When ordered In0.4Ga0.6As0.8Sb0.2 in I-4m2 (-1% uniaxial strain along [100]) is calculated with DFT-PBEsol, the elastic strain energy is 0.708 meV atom⁻¹ and the uniaxial stress (+ tensile, − compressive) is -0.849 GPa.
When rhombohedral Bi in R-3m (+2% biaxial strain in the (10-10) plane, other dimensions held) is calculated with PET-OMAD-S (machine-learned potential), the elastic strain energy is 6.115 meV atom⁻¹ and the mean in-plane stress (negative in compression) is 1.340 GPa.
We ran PET-MAD-S 1.6 (machine-learned potential) on PdAs2O6 in P-31m (-0.5% biaxial strain in the (10-10) plane) and found that its elastic strain energy is 0.352 meV atom⁻¹ and its mean in-plane stress (negative in compression) is -1.117 GPa.
When cubic perovskite SrFeO3 in Pm-3m (-1% biaxial strain in the (111) plane) is calculated with CHGNet 0.3.0 (machine-learned potential), the elastic strain energy is 1.451 meV atom⁻¹ and the mean in-plane stress (negative in compression) is -1.999 GPa.
When Al7Co2Mn2 in C2/m (+2% biaxial strain in the (001) plane, other dimensions held) is calculated with MACE-MPA-0 (machine-learned potential), the elastic strain energy is 8.712 meV atom⁻¹ and the mean in-plane stress (negative in compression) is 4.909 GPa.
We ran PET-OMat-S (machine-learned potential) on marcasite-type rhodium pernitride (+0.8% uniaxial strain along [010]) and found that its elastic strain energy is 1.088 meV atom⁻¹ and its uniaxial stress (+ tensile, − compressive) is 4.488 GPa.
We ran DFT (LDA) on Ca3SiO in Imma (+2% uniaxial strain along [100], other dimensions held) and found that its elastic strain energy is 3.557 meV atom⁻¹ and its uniaxial stress (+ tensile, − compressive) is 2.863 GPa.
We ran SevenNet-0 (machine-learned potential) on Al5GaCo6 in Cmmm (+1% biaxial strain in the (001) plane, other dimensions held) and found that its elastic strain energy is 2.897 meV atom⁻¹ and its mean in-plane stress (negative in compression) is 3.924 GPa.
When Fe2B in I4/mcm (+2.4% biaxial strain in the (001) plane, other dimensions held) is calculated with SevenNet-0 (machine-learned potential), the elastic strain energy is 17.55 meV atom⁻¹ and the mean in-plane stress (negative in compression) is 12.30 GPa.
We ran MACE-MPA-0 (machine-learned potential) on Al2CuIr2MnZr2 in Fmm2 (+0.75% biaxial strain in the (100) plane) and found that its elastic strain energy is 1.310 meV atom⁻¹ and its mean in-plane stress (negative in compression) is 1.760 GPa.
When ordered Mg0.5Hg0.5PbAs2 in I-4 (+0.5% biaxial strain in the (001) plane) is calculated with DFT-PBEsol, the elastic strain energy is 0.224 meV atom⁻¹ and the mean in-plane stress (negative in compression) is 0.260 GPa.
We ran DFT-r2SCAN on RhIrCr6 in Pm-3 (+2% biaxial strain in the (001) plane) (remark: doubtful) and found that its elastic strain energy is 14.81 meV atom⁻¹.
When A15 triniobium tin (-2% biaxial strain in the (110) plane) is calculated with PET-OMat-S (machine-learned potential), the elastic strain energy is 8.282 meV atom⁻¹ and the mean in-plane stress (negative in compression) is -4.008 GPa.
When SiPd2 in I4/mmm (+3.38% shear strain between [100] and [001]) is calculated with PET-OMat-S (machine-learned potential), the elastic strain energy is 2.778 meV atom⁻¹ and the tangential stress is 1.820 GPa.
When AuCaAs in P-6m2 (+1.2% uniaxial strain along [1-100]) is calculated with MACE-MPA-0 (machine-learned potential), the elastic strain energy is 0.894 meV atom⁻¹ and the uniaxial stress (+ tensile, − compressive) is 1.026 GPa.
When Fe6GaGe in P4/mmm (+3% biaxial strain in the (001) plane, other dimensions held) is calculated with DFT-PBEsol, the elastic strain energy is 26.01 meV atom⁻¹ and the mean in-plane stress (negative in compression) is 11.09 GPa.
When Hg4ZnSe2Te3 in R3m (+1.5% shear strain between [0001] and [1-100]) is calculated with DFT-PBEsol, the elastic strain energy is 0.294 meV atom⁻¹ and the tangential stress is 0.203 GPa.
We ran PET-MAD-S 1.6 (machine-learned potential) on Sn4CSi3 in Amm2 (-1% biaxial strain in the (001) plane) and found that its elastic strain energy is 1.487 meV atom⁻¹ and its mean in-plane stress (negative in compression) is -0.993 GPa.
When HfS3 (hafnium trisulfide) in Cmcm (-1% biaxial strain in the (010) plane) is calculated with r²SCAN+D3(BJ), the elastic strain energy is 2.254 meV atom⁻¹ and the mean in-plane stress (negative in compression) is -1.671 GPa.
We ran PET-OMAD-S (machine-learned potential) on MgCd2ZnTe4 in R3m (-2.25% biaxial strain in the (0001) plane) and found that its elastic strain energy is 7.578 meV atom⁻¹ and its mean in-plane stress (negative in compression) is -1.683 GPa.
When NbRb3O4 in I-42m (+3% biaxial strain in the (100) plane) is calculated with DFT-PBEsol, the elastic strain energy is 4.540 meV atom⁻¹ and the mean in-plane stress (negative in compression) is 1.041 GPa.
When AlZn3ScO6 in R3m (-2.25% biaxial strain in the (11-20) plane, other dimensions held) is calculated with DFT-PBEsol, the elastic strain energy is 15.72 meV atom⁻¹ and the mean in-plane stress (negative in compression) is -9.574 GPa.
We ran DFT-PBEsol on NaSrHgBi in F-43m (-4.5% biaxial strain in the (001) plane) and found that its elastic strain energy is 25.16 meV atom⁻¹ and its mean in-plane stress (negative in compression) is -3.051 GPa.
When AlLaF6 in Fm-3m (+1% uniaxial strain along [110]) is calculated with DFT-PBEsol, the elastic strain energy is 0.256 meV atom⁻¹ and the uniaxial stress (+ tensile, − compressive) is 0.469 GPa.